Computed values

Stillinger-Weber (force field) gives trigonal Cd3Zn3SeTe5 in P3m1, #156 (under 1.5 GPa) a lowest optical phonon at the zone centre (negative if imaginary) of 27.66 cm⁻¹.